Relaxed structures from a DFT study of B substituting for Si at the coincidence interface of tetragonal MoSi2(110) with O-terminated α-quartz SiO2(0001)

They can include metastable forms and reference structures, such as a clean host or a free molecule. Learned potentials proposed many of the starting structures, and made any amorphous part.

A slab (Mo47O84Si129, net moment 1.7 μB), relaxed in r2SCAN with the first 48 atoms held:
260
Lattice="13.5521 0 0 6.7438 11.755 0 0 0 35.76" pbc="T T F"
Si 11.735 5.017 15.068
Si 16.52 6.663 15.313
Si 7.005 3.799 15.428
Si 12.997 10.16 15.391
Si 10.858 0.272 15.528
Si 2.146 1.629 15.549
O 11.549 3.495 15.582
Si 7.978 8.313 15.636
O 16.354 5.294 16.173
O 13.618 8.91 16.209
O 2.365 0.235 16.319
O 11.591 6.006 16.345
O 16.378 7.924 16.29
O 7.434 2.557 16.372
O 6.739 5.064 16.422
O 17.234 10.795 16.534
O 12.468 11.173 16.567
O 11.331 1.356 16.683
O 1.94 2.75 16.739
O 8.478 7.139 16.692
O 7.2 9.367 16.652
Si 11.523 3.014 17.177
Si 16.282 5.297 17.862
Si 13.972 9.064 17.891
Si 16.12 10.508 17.946
Si 11.7 5.409 17.984
Si 7.162 2.565 18.054
Si 7.144 5.148 18.103
Si 9.457 6.569 18.131
Si 7.121 10.484 18.069
Si 11.685 10.558 18.084
Mo 9.457 11.721 18.245
Si 2.705 2.8 18.276
Mo 13.926 4.008 18.313
Mo 7.139 7.89 18.349
Mo 16.287 7.909 18.286
Mo 18.447 11.67 18.331
Mo 7.171 0.005 18.384
Mo 4.936 3.928 18.43
Mo 9.439 3.941 18.351
Si 13.987 6.564 18.393
Mo 11.673 7.933 18.424
Si 9.317 1.348 18.528
Si 4.974 1.372 18.454
Si 4.962 6.47 18.463
Si 9.544 9.224 18.472
Si 18.451 9.164 18.571
Si 13.327 1.708 18.715
O 4.023 2.935 6.503
O 4.988 1.678 6.692
O 13.776 0.62 6.863
O 8.919 5.306 6.889
O 5.432 7.735 6.851
O 11.013 8.506 6.966
O 15.12 11.376 7.109
O 15.072 5.356 7.184
O 7.625 11.166 7.711
Si 4.435 2.473 7.997
O 8.365 6.199 8.114
O 17.595 9.542 8.066
O 11.45 7.612 8.235
O 15.633 4.368 8.326
Si 5.093 8.261 8.333
Si 9.086 4.772 8.406
O 16.235 9.174 8.428
Si 13.545 0.544 8.461
Si 10.578 8.972 8.453
Si 15.377 10.634 8.484
Si 14.601 5.571 8.721
O 5.469 3.336 8.872
O 3.417 1.698 8.966
O 8.162 3.581 8.97
O 9.074 8.887 8.958
O 12.12 0.208 9.081
O 10.516 4.7 9.113
O 6.394 8.834 9.11
O 13.122 5.203 9.179
O 11.343 10.191 9.188
O 4.344 7.206 9.312
O 14.04 10.124 9.26
O 14.307 1.576 9.434
O 16.226 11.607 9.484
O 15.196 6.765 9.618
Si 6.767 3.546 9.8
Si 7.782 8.754 9.908
Si 11.77 5.09 10.046
Si 2.239 1.772 10.059
Si 12.688 10.219 10.106
Si 10.923 0.046 10.152
Si 16.656 7.013 10.311
O 6.63 4.962 10.567
O 7.831 7.364 10.737
O 2.298 3.215 10.768
O 11.479 6.483 10.823
O 6.847 2.33 10.855
O 7.87 10.004 10.942
O 10.852 1.419 10.996
O 12.668 11.583 10.984
O 2.45 0.583 11.144
O 11.973 3.878 11.108
O 3.409 5.649 11.142
O 12.586 8.937 11.089
O 17.998 10.539 11.131
O 16.548 8.274 11.331
Si 7.288 6.072 11.529
Si 6.5 1.086 11.81
Si 2.722 4.36 11.815
Si 12.044 7.618 11.829
Si 11.324 2.637 11.918
Si 8.502 11.106 11.929
Si 17.297 9.469 12.123
O 8.596 5.426 12.242
O 14.884 4.814 12.508
O 7.886 0.677 12.559
O 6.136 6.495 12.579
O 13.296 7.004 12.638
O 10.003 3.183 12.69
O 3.806 3.745 12.834
O 10.809 8.067 12.797
O 7.254 11.655 12.809
O 5.366 1.55 12.882
O 12.453 2.069 12.94
O 9.654 10.465 12.877
O 16.198 10.275 13.01
O 18.444 8.814 13.077
Si 9.338 4.506 13.334
Si 14.189 5.934 13.438
Si 15.33 11.477 13.646
Si 13.249 0.923 13.745
Si 4.571 2.664 13.742
Si 5.539 7.469 13.715
Si 10.367 9.303 13.741
O 10.549 5.351 14.017
O 15.358 6.734 14.195
O 8.231 4.089 14.432
O 13.206 5.151 14.449
O 11.713 9.81 14.479
O 14.144 10.863 14.538
O 12.171 0.047 14.615
O 9.581 0.607 14.608
O 4.425 6.689 14.582
O 6.828 7.838 14.639
O 14.324 1.654 14.71
O 3.457 1.944 14.671
O 5.637 3.469 14.652
O 9.278 8.838 14.866
Mo 1.566 1.973 20.507
Si 8.338 3.293 20.508
Si 12.816 3.394 20.537
Si 6.066 4.57 20.542
Si 10.573 4.593 20.457
Si 15.077 4.616 20.508
Si 10.585 7.222 20.546
Si 15.12 7.235 20.521
Si 8.28 8.501 20.547
Si 12.827 8.547 20.522
Si 8.317 11.128 20.5
Si 12.836 11.111 20.512
Si 17.317 11.127 20.499
Si 8.299 0.643 20.615
Si 3.796 0.654 20.553
Mo 6.054 1.979 20.623
Mo 10.602 1.963 20.603
Si 3.814 3.318 20.578
Mo 3.802 5.922 20.625
Mo 8.319 5.918 20.556
Mo 12.839 5.932 20.57
Si 6.077 7.206 20.587
Si 17.304 8.512 20.624
Mo 6.065 9.821 20.626
Mo 10.552 9.836 20.635
Mo 15.095 9.819 20.623
Si 12.836 0.57 20.685
Mo 2.675 0.045 22.831
Si 4.952 1.337 22.799
Si 9.482 1.342 22.798
Si 13.99 1.351 22.834
Si 2.663 2.638 22.819
Si 7.192 2.636 22.827
Mo 4.932 3.943 22.844
Mo 9.457 3.942 22.812
Mo 13.969 3.937 22.814
Si 7.201 5.258 22.805
Si 11.715 5.263 22.791
Si 16.223 5.25 22.843
Si 4.919 6.547 22.823
Si 9.426 6.55 22.785
Si 13.947 6.561 22.773
Mo 11.699 7.864 22.83
Mo 16.221 7.86 22.85
Si 9.443 9.173 22.814
Si 13.962 9.184 22.802
Si 18.486 9.176 22.832
Si 7.176 10.463 22.848
Si 11.702 10.477 22.838
Si 16.206 10.476 22.816
Mo 7.205 0.037 22.853
Mo 11.727 0.028 22.867
Si 11.71 2.641 22.851
Mo 7.179 7.867 22.859
Si 3.808 0.662 25.037
Si 10.554 4.604 25.031
Si 15.109 7.238 25.033
Si 8.332 0.689 25.119
Si 12.837 0.688 25.132
Mo 1.554 1.987 25.098
Mo 6.06 1.983 25.095
Mo 10.608 2.006 25.13
Si 3.817 3.297 25.139
Si 8.334 3.304 25.051
Si 6.046 4.577 25.102
Si 15.085 4.598 25.128
Mo 3.795 5.883 25.086
Mo 8.31 5.902 25.073
Mo 12.849 5.921 25.068
Si 6.053 7.207 25.148
Si 10.588 7.221 25.075
Si 8.316 8.486 25.114
Si 12.825 8.527 25.097
Si 17.343 8.527 25.071
Mo 6.039 9.815 25.112
Mo 10.567 9.818 25.071
Mo 15.072 9.854 25.059
Si 8.309 11.13 25.078
Si 12.835 11.142 25.131
Si 12.841 3.307 25.179
Si 17.339 11.126 25.156
Mo 9.466 3.962 27.234
Si 11.639 5.224 27.193
Mo 16.242 7.949 27.194
Mo 7.192 0.093 27.325
Si 4.89 1.189 27.298
Si 2.698 2.48 27.333
Si 7.251 2.687 27.257
Si 7.144 5.211 27.326
Si 9.495 6.582 27.338
Si 14.027 6.674 27.267
Mo 7.203 7.802 27.327
Mo 11.747 7.798 27.292
Si 7.272 10.309 27.282
Mo 9.396 11.719 27.253
Mo 11.747 0.048 27.358
Si 13.958 1.473 27.371
Mo 4.938 3.864 27.382
Mo 13.952 4.053 27.369
Si 16.253 5.448 27.384
Si 4.917 6.535 27.401
Si 9.538 9.132 27.368
Si 14 9.247 27.352
Si 11.661 10.398 27.362
Si 16.151 10.525 27.416
Si 9.492 1.355 27.496
Mo 11.684 2.647 27.629
Mo 18.425 9.185 27.558
Si 6.08 1.974 29.132
Si 2.659 3.927 29.106
Si 12.762 5.93 29.119
Si 8.362 5.82 29.218
Si 7.816 11.73 29.189
Si 6.159 10.073 29.398

A slab (BMo47O84Si128, net moment 1.7 μB), relaxed in r2SCAN with the first 48 atoms held:
260
Lattice="13.5521 0 0 6.7438 11.755 0 0 0 35.76" pbc="T T F"
Si 11.735 5.017 15.068
Si 16.52 6.663 15.313
Si 7.005 3.799 15.428
Si 12.997 10.16 15.391
Si 10.858 0.272 15.528
Si 2.146 1.629 15.549
O 11.549 3.495 15.582
Si 7.978 8.313 15.636
O 16.354 5.294 16.173
O 13.618 8.91 16.209
O 2.365 0.235 16.319
O 11.591 6.006 16.345
O 16.378 7.924 16.29
O 7.434 2.557 16.372
O 6.739 5.064 16.422
O 17.234 10.795 16.534
O 12.468 11.173 16.567
O 11.331 1.356 16.683
O 1.94 2.75 16.739
O 8.478 7.139 16.692
O 7.2 9.367 16.652
Si 11.523 3.014 17.177
Si 16.282 5.297 17.862
Si 13.972 9.064 17.891
Si 16.12 10.508 17.946
Si 11.7 5.409 17.984
Si 7.162 2.565 18.054
Si 7.144 5.148 18.103
Si 9.457 6.569 18.131
Si 7.121 10.484 18.069
Si 11.685 10.558 18.084
Mo 9.457 11.721 18.245
Si 2.705 2.8 18.276
Mo 13.926 4.008 18.313
Mo 7.139 7.89 18.349
Mo 16.287 7.909 18.286
Mo 18.447 11.67 18.331
Mo 7.171 0.005 18.384
Mo 4.936 3.928 18.43
Mo 9.439 3.941 18.351
Si 13.987 6.564 18.393
Mo 11.673 7.933 18.424
Si 9.317 1.348 18.528
Si 4.974 1.372 18.454
Si 4.962 6.47 18.463
Si 9.544 9.224 18.472
Si 18.451 9.164 18.571
Si 13.327 1.708 18.715
O 4.01 2.945 6.503
O 4.978 1.69 6.684
O 5.431 7.738 6.849
O 13.774 0.627 6.86
O 8.92 5.315 6.884
O 11.011 8.501 6.967
O 15.111 11.372 7.11
O 15.076 5.346 7.19
O 7.625 11.172 7.706
Si 4.433 2.483 7.994
O 8.368 6.209 8.111
O 17.596 9.545 8.063
O 11.451 7.615 8.24
O 15.635 4.367 8.34
Si 5.096 8.266 8.331
Si 9.088 4.782 8.401
O 16.238 9.178 8.431
Si 13.546 0.55 8.459
Si 10.581 8.978 8.452
Si 15.378 10.637 8.486
Si 14.604 5.573 8.724
O 5.47 3.347 8.862
O 3.422 1.704 8.969
O 8.163 3.591 8.966
O 9.079 8.897 8.963
O 12.123 0.215 9.082
O 10.518 4.707 9.108
O 6.399 8.84 9.104
O 13.123 5.212 9.182
O 11.35 10.2 9.177
O 4.35 7.213 9.314
O 14.047 10.127 9.273
O 14.311 1.581 9.431
O 16.23 11.614 9.479
O 15.199 6.772 9.615
Si 6.768 3.547 9.794
Si 7.784 8.753 9.907
Si 11.77 5.091 10.046
Si 2.242 1.771 10.059
Si 12.688 10.221 10.107
Si 10.926 0.047 10.151
Si 16.66 7.015 10.31
O 6.628 4.955 10.575
O 7.83 7.358 10.725
O 6.848 2.32 10.836
O 2.299 3.206 10.783
O 11.477 6.478 10.832
O 10.852 1.414 11.004
O 7.867 9.993 10.953
O 12.664 11.578 10.994
O 2.45 0.573 11.134
O 11.971 3.874 11.101
O 3.41 5.645 11.133
O 12.575 8.934 11.082
O 17.998 10.535 11.124
O 16.55 8.271 11.335
Si 7.286 6.074 11.528
Si 6.495 1.09 11.806
Si 2.717 4.365 11.816
Si 12.037 7.62 11.832
Si 11.323 2.638 11.919
Si 8.498 11.105 11.93
Si 17.295 9.471 12.122
O 8.593 5.433 12.248
O 14.874 4.831 12.492
O 7.878 0.688 12.566
O 6.131 6.506 12.572
O 13.289 7.019 12.649
O 10.001 3.188 12.686
O 10.8 8.072 12.794
O 7.249 11.663 12.801
O 5.357 1.569 12.867
O 12.451 2.077 12.944
O 3.791 3.763 12.854
O 9.649 10.473 12.886
O 16.194 10.284 13
O 18.441 8.822 13.083
Si 9.336 4.509 13.334
Si 14.184 5.941 13.437
Si 15.327 11.482 13.645
Si 13.247 0.927 13.744
Si 4.565 2.673 13.743
Si 5.537 7.474 13.714
Si 10.364 9.307 13.743
O 10.549 5.352 14.017
O 15.357 6.734 14.197
O 8.231 4.088 14.432
O 13.206 5.149 14.446
O 11.714 9.812 14.477
O 14.146 10.862 14.539
O 12.171 0.049 14.614
O 9.581 0.608 14.608
O 4.424 6.692 14.581
O 6.829 7.838 14.637
O 14.325 1.654 14.709
O 3.459 1.942 14.672
O 5.637 3.47 14.653
O 9.279 8.841 14.87
Mo 1.567 1.971 20.504
Si 8.337 3.29 20.511
Si 12.813 3.395 20.528
Si 6.067 4.568 20.539
Si 10.57 4.592 20.459
Si 15.076 4.617 20.502
Si 10.587 7.223 20.546
Si 15.121 7.237 20.524
Si 8.281 8.503 20.547
Si 12.827 8.548 20.522
Si 8.318 11.127 20.506
Si 12.835 11.111 20.517
Si 17.313 11.126 20.496
Si 8.296 0.642 20.619
Si 3.797 0.652 20.56
Mo 6.053 1.974 20.63
Mo 10.598 1.962 20.603
Si 3.814 3.316 20.572
Mo 3.803 5.922 20.619
Mo 8.319 5.919 20.553
Mo 12.837 5.933 20.571
Si 6.077 7.207 20.585
Si 17.302 8.513 20.627
Mo 6.065 9.82 20.63
Mo 10.553 9.835 20.642
Mo 15.091 9.82 20.624
Si 12.836 0.565 20.676
Mo 2.671 0.044 22.845
Si 4.949 1.331 22.819
Si 9.475 1.343 22.81
Si 13.99 1.352 22.815
Si 2.665 2.639 22.796
Si 7.188 2.63 22.842
Si 11.704 2.644 22.838
Mo 4.929 3.941 22.838
Mo 9.453 3.942 22.813
Mo 13.97 3.941 22.804
Si 7.203 5.255 22.789
Si 11.714 5.26 22.793
Si 16.225 5.256 22.832
Si 9.428 6.549 22.776
Si 4.919 6.55 22.817
Si 13.951 6.561 22.776
Mo 11.704 7.865 22.837
Si 9.441 9.177 22.822
Si 13.964 9.183 22.806
Si 18.489 9.173 22.836
Si 16.197 10.466 22.818
Mo 7.206 0.029 22.871
Mo 11.721 0.028 22.85
Mo 7.182 7.863 22.855
Mo 16.219 7.864 22.853
Si 7.179 10.46 22.871
Si 11.698 10.48 22.854
Si 10.555 4.596 25.043
Si 15.104 7.217 25.037
Si 3.786 0.654 25.099
Si 8.321 0.685 25.14
Si 12.839 0.681 25.068
Mo 1.547 1.995 25.058
Mo 6.049 1.983 25.116
Mo 10.593 2.022 25.115
Si 3.799 3.295 25.118
Si 8.324 3.301 25.078
Si 6.041 4.574 25.053
Si 15.091 4.596 25.081
Mo 3.797 5.892 25.075
Mo 8.317 5.894 25.066
Mo 12.852 5.899 25.075
Si 6.066 7.207 25.123
Si 10.599 7.232 25.058
Si 8.306 8.488 25.124
Si 12.829 8.524 25.109
Si 17.387 8.533 25.099
Mo 6.043 9.812 25.117
Mo 10.557 9.82 25.084
Mo 15.093 9.82 25.098
Si 8.291 11.114 25.129
Si 17.357 11.137 25.084
Si 12.813 3.293 25.154
Si 12.837 11.137 25.16
Mo 11.752 0.11 27.247
Si 13.923 1.509 27.203
Si 7.096 5.167 27.235
Si 11.646 5.264 27.217
Si 9.509 6.611 27.249
Mo 16.307 7.891 27.21
Mo 7.211 0.056 27.338
Si 2.661 2.475 27.324
Si 7.229 2.638 27.316
Mo 4.846 3.92 27.328
Mo 9.447 4.007 27.284
Mo 13.926 4.029 27.335
B 16.731 5.636 27.259
Si 14.016 6.695 27.267
Mo 7.204 7.714 27.339
Mo 11.735 7.841 27.273
Si 16.265 10.666 27.264
Mo 9.323 11.728 27.306
Si 4.868 1.208 27.375
Si 9.531 1.429 27.44
Si 4.967 6.627 27.366
Si 9.496 9.149 27.366
Si 7.119 10.195 27.4
Si 11.637 10.424 27.373
Si 14.035 9.221 27.459
Mo 11.757 2.712 27.824
Mo 18.27 9.187 28.04
Si 2.659 4.339 28.681
Si 0.336 0.098 29.055
Si 8.348 5.804 29.1
Si 12.886 5.79 29.144
Si 6.01 2.077 29.214
Si 15.835 9.421 29.247

A slab (BMo47O84Si128, net moment 1.7 μB), relaxed in r2SCAN with the first 48 atoms held:
260
Lattice="13.5521 0 0 6.7438 11.755 0 0 0 35.76" pbc="T T F"
Si 11.735 5.017 15.068
Si 16.52 6.663 15.313
Si 7.005 3.799 15.428
Si 12.997 10.16 15.391
Si 10.858 0.272 15.528
Si 2.146 1.629 15.549
O 11.549 3.495 15.582
Si 7.978 8.313 15.636
O 16.354 5.294 16.173
O 13.618 8.91 16.209
O 2.365 0.235 16.319
O 11.591 6.006 16.345
O 16.378 7.924 16.29
O 7.434 2.557 16.372
O 6.739 5.064 16.422
O 17.234 10.795 16.534
O 12.468 11.173 16.567
O 11.331 1.356 16.683
O 1.94 2.75 16.739
O 8.478 7.139 16.692
O 7.2 9.367 16.652
Si 11.523 3.014 17.177
Si 16.282 5.297 17.862
Si 13.972 9.064 17.891
Si 16.12 10.508 17.946
Si 11.7 5.409 17.984
Si 7.162 2.565 18.054
Si 7.144 5.148 18.103
Si 9.457 6.569 18.131
Si 7.121 10.484 18.069
Si 11.685 10.558 18.084
Mo 9.457 11.721 18.245
Si 2.705 2.8 18.276
Mo 13.926 4.008 18.313
Mo 7.139 7.89 18.349
Mo 16.287 7.909 18.286
Mo 18.447 11.67 18.331
Mo 7.171 0.005 18.384
Mo 4.936 3.928 18.43
Mo 9.439 3.941 18.351
Si 13.987 6.564 18.393
Mo 11.673 7.933 18.424
Si 9.317 1.348 18.528
Si 4.974 1.372 18.454
Si 4.962 6.47 18.463
Si 9.544 9.224 18.472
Si 18.451 9.164 18.571
Si 13.327 1.708 18.715
O 4.015 2.944 6.504
O 4.981 1.687 6.686
O 5.432 7.736 6.849
O 13.784 0.621 6.864
O 8.919 5.312 6.888
O 11.012 8.506 6.965
O 15.112 11.377 7.113
O 15.077 5.354 7.189
O 7.635 11.17 7.715
Si 4.434 2.48 7.995
O 8.367 6.205 8.115
O 17.597 9.544 8.063
O 11.454 7.616 8.235
O 15.637 4.37 8.335
Si 5.096 8.264 8.331
Si 9.089 4.778 8.404
O 16.238 9.177 8.429
Si 13.55 0.546 8.462
Si 10.582 8.976 8.453
Si 15.379 10.637 8.486
Si 14.604 5.574 8.724
O 5.472 3.342 8.866
O 3.421 1.703 8.968
O 8.165 3.586 8.969
O 9.081 8.89 8.965
O 12.124 0.211 9.079
O 10.519 4.705 9.11
O 6.399 8.837 9.103
O 13.124 5.209 9.181
O 11.349 10.197 9.181
O 4.348 7.211 9.312
O 14.047 10.124 9.271
O 14.31 1.58 9.435
O 16.231 11.611 9.482
O 15.198 6.771 9.618
Si 6.769 3.549 9.797
Si 7.784 8.755 9.907
Si 11.771 5.093 10.047
Si 2.242 1.774 10.06
Si 12.69 10.222 10.107
Si 10.928 0.047 10.151
Si 16.66 7.016 10.311
O 6.631 4.961 10.568
O 7.828 7.366 10.735
O 6.849 2.33 10.848
O 2.3 3.212 10.777
O 11.478 6.484 10.826
O 7.867 10.004 10.944
O 10.858 1.419 10.998
O 12.667 11.584 10.987
O 2.453 0.58 11.14
O 11.972 3.879 11.106
O 3.411 5.649 11.137
O 12.579 8.939 11.088
O 18.001 10.539 11.128
O 16.551 8.274 11.333
Si 7.287 6.075 11.529
Si 6.498 1.09 11.808
Si 2.72 4.365 11.816
Si 12.039 7.622 11.831
Si 11.324 2.64 11.919
Si 8.499 11.108 11.929
Si 17.298 9.472 12.123
O 8.594 5.431 12.245
O 14.878 4.826 12.498
O 7.881 0.684 12.564
O 6.132 6.499 12.576
O 13.29 7.013 12.646
O 10 3.186 12.685
O 3.796 3.757 12.847
O 10.802 8.071 12.795
O 7.249 11.664 12.8
O 5.36 1.561 12.873
O 12.45 2.077 12.945
O 9.647 10.47 12.884
O 16.198 10.282 13.004
O 18.444 8.819 13.08
Si 9.336 4.508 13.333
Si 14.186 5.939 13.437
Si 15.329 11.48 13.646
Si 13.247 0.927 13.744
Si 4.567 2.67 13.743
Si 5.538 7.472 13.715
Si 10.364 9.306 13.743
O 10.549 5.351 14.017
O 15.357 6.734 14.196
O 8.23 4.089 14.431
O 13.206 5.149 14.447
O 11.713 9.813 14.477
O 14.146 10.861 14.539
O 12.171 0.049 14.614
O 9.58 0.608 14.609
O 4.425 6.691 14.582
O 6.83 7.838 14.638
O 14.325 1.653 14.709
O 3.458 1.942 14.671
O 5.636 3.469 14.654
O 9.279 8.839 14.87
Mo 1.569 1.97 20.507
Si 8.337 3.291 20.507
Si 12.817 3.396 20.533
Si 6.064 4.567 20.542
Si 10.574 4.593 20.455
Si 15.079 4.615 20.513
Si 10.587 7.22 20.547
Si 15.121 7.233 20.519
Si 8.281 8.501 20.542
Si 12.827 8.546 20.523
Si 8.318 11.126 20.504
Si 12.834 11.109 20.513
Si 17.315 11.127 20.494
Si 8.296 0.642 20.615
Si 3.796 0.653 20.555
Mo 6.053 1.974 20.625
Mo 10.6 1.964 20.601
Si 3.814 3.317 20.579
Mo 3.802 5.922 20.624
Mo 8.318 5.919 20.558
Mo 12.839 5.934 20.571
Si 6.077 7.205 20.585
Si 17.302 8.511 20.626
Mo 6.069 9.817 20.629
Mo 10.552 9.833 20.642
Mo 15.091 9.818 20.625
Si 12.839 0.566 20.676
Mo 2.671 0.037 22.84
Mo 11.724 0.025 22.846
Si 4.948 1.332 22.805
Si 9.479 1.344 22.8
Si 13.993 1.359 22.821
Si 2.667 2.639 22.822
Si 7.187 2.629 22.826
Si 11.716 2.647 22.84
Mo 4.934 3.937 22.843
Mo 9.454 3.944 22.807
Mo 13.975 3.942 22.803
Si 7.198 5.245 22.795
Si 11.721 5.257 22.796
Si 4.914 6.545 22.814
Si 9.427 6.545 22.78
Si 13.952 6.559 22.776
Mo 11.704 7.861 22.841
Si 9.441 9.171 22.819
Si 13.963 9.18 22.807
Si 18.494 9.178 22.828
Si 11.7 10.473 22.846
Si 16.192 10.478 22.809
Mo 7.202 0.028 22.862
Si 16.232 5.254 22.865
Mo 7.174 7.861 22.865
Mo 16.221 7.868 22.856
Si 7.176 10.463 22.868
Si 8.331 3.302 25.034
Si 10.572 4.588 25.031
Si 15.102 7.224 25.045
Si 17.294 8.595 25.02
Si 3.779 0.638 25.067
Si 8.327 0.695 25.121
Si 12.857 0.701 25.062
Mo 1.553 1.996 25.08
Mo 6.058 1.963 25.1
Mo 10.597 2.023 25.085
Si 6.011 4.563 25.127
Si 15.093 4.593 25.107
Mo 3.808 5.88 25.083
Mo 8.305 5.893 25.077
Mo 12.856 5.908 25.077
Si 6.09 7.14 25.084
Si 10.597 7.216 25.075
Si 8.309 8.489 25.114
Si 12.824 8.515 25.121
Mo 6.018 9.821 25.126
Mo 10.562 9.802 25.076
Mo 15.08 9.855 25.11
Si 8.288 11.127 25.105
Si 12.824 11.133 25.142
Si 17.338 11.157 25.082
Si 3.813 3.293 25.153
Si 12.824 3.288 25.222
B 4.947 8.025 26.626
Mo 11.711 0.152 27.209
Si 7.28 2.644 27.234
Mo 9.469 3.985 27.214
Si 11.658 5.2 27.219
Mo 16.294 7.954 27.199
Si 4.854 1.205 27.277
Si 7.141 5.127 27.256
Si 16.334 5.461 27.303
Si 9.484 6.542 27.274
Si 14.071 6.667 27.285
Mo 7.16 7.771 27.293
Mo 11.75 7.804 27.311
Si 7.285 10.253 27.347
Mo 9.363 11.694 27.256
Mo 7.184 0.086 27.352
Si 9.531 1.446 27.392
Si 13.961 1.433 27.374
Si 2.658 2.437 27.356
Mo 4.93 3.725 27.432
Mo 13.987 4.035 27.371
Si 9.504 9.101 27.351
Si 14.052 9.239 27.405
Si 11.639 10.397 27.376
Si 16.21 10.665 27.402
Mo 11.745 2.691 27.885
Mo 18.562 9.609 28.253
Si 6.142 1.851 29.115
Si 2.716 3.995 29.05
Si 12.799 5.894 29.137
Si 8.04 6.202 29.14
Si 20.098 11.595 29.186
Si 16.351 9.165 29.304
